[one-shot HSE06 on r²SCAN+rVV10 orbitals and geometries] unsupported (101) nanosheet comprising 6 cationic layers of t-ZrO2 (P42/nmc), indexed on a 3.6 × 3.6 × 5.2 Å cell, with 2 H2O taken up on each face, doped with 1 Si for Zr per 45 Å² cell, dopants in the second cation layer (remark: not checked against measurements): Si incorporation energy with uptake of α-cristobalite SiO2 and release of monoclinic ZrO2 = 0.747 eV per Si
[r²SCAN+rVV10] hydroxylated wurtzite ZnO(10-10) with 3.0 on-top OH, 3.0 μ-OH and 3.0 H2O per square nanometre, surface O atom (bonded to Zn, and to Si of the adsorbate; accepting 2 H bonds from O; 0.1 Å above the adsorbate-free surface's top heavy atom) beside the adsorbed product of the step O-H* + SiMe3(NMe2) → O-SiMe3* + HNMe2, coverage 0.75 per nm² (remark: the product may have lower forms): d(O–Zn) = 1.92 angstrom, O–Si bond length to the adsorbate = 1.65 angstrom, d_min(H···A) for H-bonds accepted from O = 1.70 angstrom
[harmonic transition-state theory on rev-vdW-DF2] reaction AlH3(N(CH3)3)* → AlH2(N(CH3)3)* + H* on Ir(111) precovered with 2.5 Me-amd per nm², 1.61 nm² cell, Me-amd: N,N'-dimethylacetamidinate (remark: this method missed its lab check on clean surfaces' barriers; may be too fast, as any rise to the separated fragments isn't counted): log10 of the probability of reaction per impinging gas molecule at 300 °C, provided the layer does not block it = 0.0
[ωB97X-D3(BJ)] transition state of the gas-phase abstraction Si(CH3)3(N(CH3)2) + Cl → Si(CH2)(CH3)2(N(CH3)2) + HCl, doublet path: C-H distance (breaking bond) = 1.40 angstrom, C-H Mayer bond order (breaking bond) = 0.41, forming Cl–H bond length = 1.47 angstrom, Mayer bond order of the developing chlorine–hydrogen bond = 0.61
[DFT (r2SCAN)] GaAlAs2 (P-4m2) doped with beryllium to 3.4×10²⁰ cm⁻³ (3.12% of the gallium sites), ordered alloy, periodic array of neutral dopants, at the undoped r2SCAN lattice, no spin-orbit coupling (remark: not checked against measurements): change in VBM energy due to doping, with the host atom cores as reference = 0.033 eV, valence-band-edge spectral weight after doping = 99 %, atom-projected weight of Be at the valence band edge EV = 0.4 %, CBM shift upon doping, with host-core alignment = 0.039 eV, band-unfolding weight of the CBM state = 98 %, Be share of the CB edge = 0.2 %
[transition-state theory on RPBE//r²SCAN+rVV10] α-cristobalite SiO2(101) with 4.9 Q3 silanols (single Si-OH) per nm², reaction Co(CO)3(NO) → Co(CO)2(NO)* + CO (neutral ligand's displacement), 1.63 nm² cell (remark: not checked against measurements): log rate (base 10, s⁻¹ per free site) with the gas at 1 Torr as the initial state, at 100 °C = -22.1, log rate (base 10, s⁻¹ per free site) with the gas at 1 Torr as the initial state, at 200 °C = -17.1, log rate (base 10, s⁻¹ per free site) with the gas at 1 Torr as the initial state, at 300 °C = -13.8, log rate (base 10, s⁻¹ per free site) with the gas at 1 Torr as the initial state, at 400 °C = -11.4
[hybrid DFT (HSE06)] wurtzite AlN (P63mc), Au on Al's site, charge 0, spin 1, about C1 symmetry, nucleus: N with 3 Al at 1.87 to 1.88 Å and 1 Au at 2.17 Å, 2.17 Å from the atom with the most spin: spin-up minus spin-down p occupation in the atom's PAW sphere = 0.251 electrons
[HISS + transition-state theory with a kT/h prefactor] O vacancy near the interface between monoclinic HfO2(001) and amorphous SiO2, HfO2 on top, 0.6 Å into the amorphous SiO2 from interface 1, total charge +2, reaction: H in the O vacancy + H on a nearby anion → the vacancy + H2 (remark: one path at one site in one model; not checked against measurements): log10 of the forward rate constant (s⁻¹) from the ZPE-corrected barrier at 125 °C = 6.4, log10 of the forward rate constant (s⁻¹) from the ZPE-corrected barrier at 400 °C = 9.3, base-10 logarithm of the reverse rate constant (s⁻¹) including zero-point energy at 125 °C = -5.5, base-10 logarithm of the reverse rate constant (s⁻¹) including zero-point energy at 400 °C = 2.3
[RPBE//rev-vdW-DF2] reaction Ru(CH2CHCHCH2)(PhEt)* → Ru(cyclo[C(CH2CH2)CHCHCHCHCH])(CH2CHCHCH2)* + H* on Ru(10-15) precovered with 11.8 H per nm², 1.69 nm² cell, PhEt: ethylbenzene (remark: it binds differently on the clean surface): ΔETS relative to the clean surface (gas-phase reference for both) = 2.17 eV
[HSE06 ΔSCF on r²SCAN geometries] amorphous In-Zn-O with In:Zn = 1:5, defect-free, quenched sample 4 (remark: such values missed their lab check; a learned potential made the glass): mean O 1s − In 3d core-level binding energy difference minus that of crystalline In2O3 = -0.13 eV, mean O 1s − Zn 2p core-level binding energy difference minus that of crystalline ZnO = -0.37 eV
[transition-state theory with Eckart tunneling on r²SCAN-D4//ωB97X-D3(BJ)] the gas-phase protolysis Ti(N(CH3)2)3Cp + CH3OH → Ti(N(CH3)2)3(CH3O) + CpH (remark: the same calculation in ωB97M-V missed its lab check on rates; part of the path wasn't followed, so the barrier may be higher): decadic logarithm of the reaction rate constant in cm³ per molecule per second at 100 °C in the high-pressure limit = -20.6, decadic logarithm of the reaction rate constant in cm³ per molecule per second at 200 °C in the high-pressure limit = -19.4, decadic logarithm of the reaction rate constant in cm³ per molecule per second at 300 °C in the high-pressure limit = -18.6, decadic logarithm of the reaction rate constant in cm³ per molecule per second at 400 °C in the high-pressure limit = -18.1
[r²SCAN on HSE06 geometries] hafnium zirconate (HfZrO4) (Pc), N–W defect pair (NO–WHf), polar orthorhombic phase, Hf and Zr in alternate (001) planes, charge 0, spin 1/2, on the O site with 2 Hf and 1 Zr at a mean 2.11 Å, about C1 symmetry, nucleus: Zr with 7 O at 2.04 to 2.28 Å, 3.4 Å from the atom with the most spin: Voronoi spin population of the atom = 0.009 electrons
[DFT (r2SCAN)] InGaZnO4 (R3m) with Pb on 25% of the Ga sites (3.1×10²¹ cm⁻³), crystal with Ga and Zn in separate layers, periodic array of neutral dopants, at the undoped r2SCAN lattice, no spin-orbit coupling (remark: not checked against measurements; its carriers are neither clearly free nor bound): change in VBM energy due to doping, with the host atom cores as reference = -0.014 eV, valence-band-edge spectral weight after doping = 92 %, atom-projected weight of Pb at the valence band edge EV = 0.2 %
[BEEF-vdW on rev-vdW-DF2 geometries] unmodified aluminum (111), ordered monolayer of the carboxylic acid C7H5F9O2 (R-COOH → RCOO* + ½ H2, R = 1H,1H,2H,2H-perfluorohexyl), 2.9 molecules per nm², 1 per cell (remark: this kind of calculation missed its lab check; such changes were mostly too negative; a thicker slab binds a little more weakly): work function shift relative to the uncoated surface = -0.46 eV
[DD-PBE0 on r²SCAN+rVV10 geometries] perovskite-type rubidium niobate (Amm2) (remark: the perovskite cell is probably only metastable; one mode may be slightly unstable): calculated band gap = 3.85 eV
[LAK on r²SCAN geometries] amorphous Ga-Zn-O with Ga:Zn = 1:2, O atom (bonded to 4 Zn; 3.96 Å from the defect) at interstitial H (charge +1; as a hydroxyl; nearest metals Ga at 2.4 Å, Zn at 2.5 Å, Zn at 2.6 Å, Zn at 2.8 Å and Ga at 2.9 Å) (remark: such values missed their lab check; a learned potential made the glass; includes a lasting rearrangement of the glass; the sign means little, as η is near 1): ¹⁷O quadrupole coupling constant (C_Q) = -1.50 MHz
[r²SCAN+rVV10] short-circuited Pt(111)/wurtzite AlN(0001)/Pt(111) capacitor, 8 cation planes thick, fcc Pt strained to fit the film, single domain, with 1/3 F added for each outermost cation at its top interface, polarized toward the top interface, planes counted from the interface that the polarization points away from (remark: not checked against measurements; an electrode reconstructed): average atoms-in-molecules (AIM) charge per cation in cation layer 1 = 2.40 e, average atoms-in-molecules (AIM) charge per cation in cation layer 2 = 2.40 e, average atoms-in-molecules (AIM) charge per cation in cation layer 3 = 2.40 e, average atoms-in-molecules (AIM) charge per cation in cation layer 4 = 2.40 e, average atoms-in-molecules (AIM) charge per cation in cation layer 5 = 2.40 e, average atoms-in-molecules (AIM) charge per cation in cation layer 6 = 2.40 e
[PBEsol ΔSCF on r²SCAN+rVV10 geometries] clean (-111) face of HfO2 in the monoclinic phase, F atom (bonded to Si, and to Hf of the surface; F-Si 1.80 Å, F-surface Hf 2.19 Å) of intact adsorbed SiF4, coverage 0.76 per nm² (remark: its lab check passed, but had no case like this; at best metastable, as a reacted form is lower): F 1s core-level binding energy (CLBE, from the surface's pre-adsorption vacuum level, aligned to one measured peak) = 690.80 eV
[r²SCAN+rVV10] iodine-passivated Ge(100)-2×1 surface with one iodine atom on each dimer atom, etch step (*Ge)2(*GeI)GeI + H2O(g) → (*Ge)2(*GeI)Ge(OH) + HI(g) (H2O replacing I), 1.28 nm² cell (remark: its k-points omit Γ, so the gap may be too wide): position of the slab's highest filled level prior to reaction, with the vacuum level set to zero = -5.54 eV, vacuum-aligned LUMO level of the starting slab = -4.41 eV, highest occupied energy level of the slab relative to vacuum after the reaction step and removal of any gaseous product = -5.49 eV
[RPBE//rev-vdW-DF2] elementary step Mo((CH3)3CN)2(N(CH3)2)2(ads) → Mo((CH3)3CN)2(CH3NCH2)(N(CH3)2)(ads) + H(ads) on CO-precovered Mo(110) (9.1 CO nm⁻²), 1.75 nm² cell (remark: it binds differently on the clean surface): ΔETS relative to the clean surface (gas-phase reference for both) = 2.22 eV
[HSE06 on r²SCAN geometries] amorphous Ga-Zn-O with Ga:Zn = 5:1, Zn atom (bonded to 4 O; 3.72 Å from the defect) at an O vacancy holding two H (charge +2; as one H on metal and a hydroxyl; the missing O was bonded to 3 Ga; nearest metals Ga at 1.8 Å, Ga at 2.0 Å, Ga at 2.2 Å, Ga at 3.1 Å and Zn at 3.6 Å) (remark: such values missed their lab check; a learned potential made the glass): ⁶⁷Zn quadrupole coupling constant (C_Q) = 34.9 MHz
[DFT (r2SCAN)] Ti2AlC (P63/mmc), added Mg atom, having taken the site of one Al, which it pushed off: magnetic moment on the Mg atom = 0 Bohr magnetons, relaxation volume ΔV_rel = 17.1 Å3, d_min(Mg-Al) = 2.86 angstrom, d_min(Mg-Ti) = 2.91 angstrom
[PBEsol on r²SCAN geometries] Hf (P63/mmc), Ta on Hf's site (remark: not checked against measurements): solution energy of Ta relative to bulk Ta = 0.61 eV
[HSE06-D3(BJ)//r²SCAN+rVV10] unpassivated β-Ga2O3 (010) surface, etch step *Ga + *OH + HBr(g) → *Ga-Br + H2O(g) (HBr turning OH into H2O; once the site has reacted with 1 HBr), 1.37 nm² cell (remark: the surface is metastable, as it has a lower form): calculated gap between the highest occupied and lowest unoccupied levels of the thin slab before reaction, including surface states = 3.03 eV, position of the slab's highest filled level prior to reaction, with the vacuum level set to zero = -7.35 eV, vacuum-aligned LUMO level of the starting slab = -4.32 eV, calculated Eg of the thin slab at the TS, surface states included = 3.05 eV, calculated thin-slab band gap including surface states after the reaction step and removal of any gaseous product = 3.00 eV, highest occupied energy level of the slab relative to vacuum after the reaction step and removal of any gaseous product = -7.47 eV